| crystal | case | functional | remark | height above the adsorbate-free surface's top heavy atom [Å] |
|---|---|---|---|---|
| hydroxylated m-ZrO$_2$(-111) at a bridging OH coverage of 4.5 nm⁻² | Zr atom (bonded to 3 N and 2 C, and to 2 O of the surface) of intact adsorbed ZrCp(NMe2)3, 0.75 nm⁻² coverage | r2SCAN+rVV10 | partly dissociated, with a bond stretched by over 18%; a bond of the surface opens | 1.5 |